Calculated properties

According to TASK, an O vacancy with Mg in place of Hf beside it near the interface of amorphous HfO2 on amorphous SiO2 (1.2 angstroms inside the HfO2 (amorphous) from interface 1) (remark: one site in one model; a metastable level in HSE06; a nearby site is lower; a lower state of another sort isn't counted; the same calculation in HSE06 missed its lab check) has a thermodynamic charge-state transition energy (-1/-2) measured from the valence band top of amorphous HfO2 of 4.29 eV.
According to r2SCAN+rVV10 with HSE06 band edges + a hydrogenic model with r2SCAN's band mass, an interstitial Ag atom in paraguanajuatite (Bi2Se3) (remark: a lower state may be missing; spin-orbit coupling matters here, and is left out; less sure for a partly filled d or f shell; this method missed its lab check) has a charge-state transition level (0/+1) referenced to the VBM of 0.81 eV and a charge-state transition level (0/+1) under the CBM of 0.00 eV.
According to HSE06, Ag on Ti's site in rutile TiO2 [P42/mnm] (charge -2, spin 1/2, about C2h symmetry, nucleus: Ti with 6 O at 1.87 to 2.05 Å, 3.49 Å from the atom with the most spin, mean of 2 alike) (remark: hardly checked against measurements for such a metal) has a ⁴⁷Ti principal hyperfine coupling constant (smallest in magnitude) of -0.04 MHz, a ⁴⁷Ti principal hyperfine coupling constant (intermediate in magnitude) of 0.57 MHz, a ⁴⁷Ti principal hyperfine coupling constant (largest in magnitude) of -0.91 MHz and a core-polarization (CP) term of the ⁴⁷Ti contact hyperfine interaction of 0.61 MHz.
According to RPBE on r2SCAN geometries, one impact of a neutral 25 eV Kr atom on Si(100)-(2×1), with one F on each dimer atom (incident along the normal, aimed at a point 0.1 Å from the highest Si atom, on a line that passes 0.59 Å from F 1.5 Å above the top and 0.10 Å from Si at the top, slab at 0 K, at the moment of the greatest force on the projectile) (remark: not checked against measurements; one trajectory, not a mean) has an E_pot − E_pot(slab at rest, projectile at ∞) of 6.02 eV.
According to r2SCAN+rVV10, non-polar orthorhombic (Pbcn) HfO2 with Ti on 6.25% of the cation sites (clamped to the polar phase's (001) plane at +1% biaxial strain, in its own lowest orientation, one quasi-random Hf30Ti2O64 cell) has a volume per cation of 36.94 Å^3 and an average in-plane stress (positive = tensile, negative = compressive) of 9.0 GPa.
At the PBEsol on HSE06 geometries level, a S substitutional on O in MgO (charge +1, spin 1/2, about D2h symmetry, nucleus: Mg with 5 O at 1.95 to 2.14 Å and 1 S at 2.31 Å, 2.31 Å from the atom with the most spin, mean of 2 alike) (remark: the isotropic part lacks core polarization) shows an isotropic hyperfine constant a(²⁵Mg) of 1.33 MHz and an axial component b of the ²⁵Mg hyperfine tensor (A∥ = A_iso + 2b) of -0.04 MHz.
According to DD-r2SCAN, a Ca substitutional on Ga adjacent to a Si substitutional on Ga in GaN (spin-polarized, total moment 1 μB at charge state +1 and 0 μB at charge state 0) (remark: from an extrapolated curve; such values missed their lab check) has an E_rel (q = +1, from the q = 0 geometry) of 0.58 eV and a Huang-Rhys parameter for charge state +1, from the relaxed geometry of charge state 0 of 15.
At the G0W0@ωB97X-D3(BJ)//ωB97X-D3(BJ) level, gaseous PO2F (name: fluorodioxophosphorus) (remark: not checked against measurements) shows a vertical ionization energy from occupied level 8 (counted from the HOMO, degenerate levels as one) of 21.9 eV, a vertical ionization energy from occupied level 9 (counted from the HOMO, degenerate levels as one) of 32.0 eV, a vertical ionization energy from occupied level 10 (counted from the HOMO, degenerate levels as one) of 33.2 eV and a vertical ionization energy from occupied level 11 (counted from the HOMO, degenerate levels as one) of 40.5 eV.